Simulation summary

hexagonal zinc telluride (ZnTe) [P6_422, no. 181], +0.75% biaxial strain parallel to (0001)
functional: MACE-MPA-0 (machine-learned potential)
total energy per atom referenced to zero strain: 0.605 meV atom⁻¹
average in-plane normal stress (+ tensile, − compressive): 0.484 GPa

monoclinic GeSi2O6 [C2, no. 5], +1.5% uniaxial deformation along [001]
functional: GGA-PBE
total energy per atom referenced to zero strain: 0.645 meV atom⁻¹
stress along the uniaxial loading direction (positive for tension): 1.280 GPa

orthorhombic Ta5NbC6 [Pmmm, no. 47], -0.75% biaxial strain parallel to (001)
functional: PET-MAD-S 1.6 (machine-learned potential)
total energy per atom referenced to zero strain: 1.776 meV atom⁻¹
average in-plane normal stress (+ tensile, − compressive): -3.489 GPa

rhombohedral ScBi2FeO6 [R3, no. 146], +2% biaxial strain parallel to (0001)
functional: SevenNet-l3i5 (machine-learned potential)
total energy per atom referenced to zero strain: 8.544 meV atom⁻¹
average in-plane normal stress (+ tensile, − compressive): 4.985 GPa

MoWS2Se2 [P-6m2], -0.75% biaxial strain in the (0001) plane
functional: GFN1-xTB (tight binding)
total energy per atom referenced to zero strain: 1.264 meV atom⁻¹
average in-plane normal stress (+ tensile, − compressive): -1.494 GPa

orthorhombic ordered Mg0.5Zn0.5O [Pmn2_1, no. 31], +2% uniaxial deformation along [010]
functional: rigid-ion Morse (force field)
total energy per atom referenced to zero strain: 0.345 meV atom⁻¹
stress along the uniaxial loading direction (positive for tension): 0.498 GPa

trigonal NbWMo2S8 [P3m1, no. 156], uniaxial [1-100] strain of +1.5%, laterally clamped
functional: PBE+D3(BJ)
total energy per atom referenced to zero strain: 2.446 meV atom⁻¹
stress along the uniaxial loading direction (positive for tension): 3.180 GPa

33R-SiC [R3m], +3% uniaxial strain along [11-20], other dimensions held
functional: MEAM (force field)
total energy per atom referenced to zero strain: 12.18 meV atom⁻¹
stress along the uniaxial loading direction (positive for tension): 12.30 GPa

orthorhombic ordered W0.5Mo0.5 [Cmmm, no. 65], -1.2% biaxial strain parallel to (001)
functional: WC
remark: doubtful
total energy per atom referenced to zero strain: 7.531 meV atom⁻¹

tetragonal KFe2BiAs [I4mm, no. 107], +1.5% biaxial strain parallel to (100)
functional: GGA-PBEsol
remark: doubtful
total energy per atom referenced to zero strain: -1.295 meV atom⁻¹

tetragonal BST50 (BaSrTi2O6) [P4mm, no. 99], -1% biaxial strain parallel to (110)
functional: PET-OMAD-S (machine-learned potential)
total energy per atom referenced to zero strain: 2.251 meV atom⁻¹
average in-plane normal stress (+ tensile, − compressive): -2.958 GPa

TiSnSe4, two-dimensional crystal, biaxial strain ε∥ = -0.75%
functional: PET-OMAD-S (machine-learned potential)
total energy per atom referenced to zero strain: 0.982 meV atom⁻¹
mean in-plane 2D stress (positive = tensile): -0.544 N/m

tetragonal ordered AlP0.5As0.5 [P-4m2, no. 115], -1% uniaxial deformation along [110]
functional: MACE-MPA-0 (machine-learned potential)
total energy per atom referenced to zero strain: 0.464 meV atom⁻¹
stress along the uniaxial loading direction (positive for tension): -0.666 GPa

SiGe7 [P-43m], +2% biaxial strain in the (110) plane, other dimensions held
functional: r²SCAN
total energy per atom referenced to zero strain: 10.62 meV atom⁻¹
average in-plane normal stress (+ tensile, − compressive): 3.514 GPa

TaNbCN [Pmm2], +1% uniaxial strain along [010]
functional: PET-OMat-S (machine-learned potential)
total energy per atom referenced to zero strain: 1.520 meV atom⁻¹
stress along the uniaxial loading direction (positive for tension): 4.397 GPa

hexagonal ordered Mg0.5Zn0.5Se [P6_3mc, no. 186], +3.6% biaxial strain parallel to (0001)
functional: PET-OMat-S+D3(BJ) (machine-learned potential)
total energy per atom referenced to zero strain: 18.06 meV atom⁻¹
average in-plane normal stress (+ tensile, − compressive): 3.149 GPa